Q: What does WC give for CSi3 (P3m1)?
A: The density of electronic states g(E) within roughly 0.4 eV on either side of the Fermi level is 0.199 states/eV per atom.

Q: What does r²SCAN give for Cd₂SnHgS₂Te₂ (Cm)?
A: The ΔH_f is -0.4 eV/atom.

Q: What does r²SCAN give for Hf2Nb2CN3 (Pmm2)?
A: The ΔH_f is -1.4 eV/atom.

Task: estimate the r²SCAN result for Ti₃MoNi₂ (P4/mmm).
Answer: a 3.109 Å, c lattice constant 8.791 Å, ρ 6.977 g/cc, mean distance to the closest neighbouring atom 2.621 Å and average distance from Ni to its 14 nearest neighbors 2.803 Å

Task: estimate the GGA-PBEsol result for BaSn₂Te₃ (P3̄m1).
Answer: calculated E_g 0.7 eV

Q: What does GGA-PBEsol give for Ag3AuTe2 (R32) (remark: doubtful)?
A: The CBM effective mass is 0.25 mₑ.

Q: What does B1WC give for CsInBr₂ (R3̄m) (+0.75% biaxial strain in the (0001) plane)?
A: The calculated lowest direct band-gap energy E_dir is 3.717 eV, the elastic strain energy is 0.063 meV/atom and the mean in-plane normal stress in the tension-positive convention is 0.097 GPa.

Q: What does r²SCAN give for Be₂SrAs₂ (P3̄m1)?
A: The volume is 19 A^3/atom.

Q: What does SCAN give for Ti4InGeC2 (P-6m2)?
A: The volume is 14 A^3/atom.

Task: estimate the LDA result for CsNaZnO₂ (C2/c).
Answer: ΔH_f -1.6 eV/atom

Task: estimate the r²SCAN result for IrPdMg2 (Fm-3m).
Answer: resistivity ρ at 300 K 3 μΩ cm

Q: What does HSEsol give for Na5AuO2Te (P4/mmm)?
A: The calculated lowest direct band-gap energy E_dir is 2.414 eV.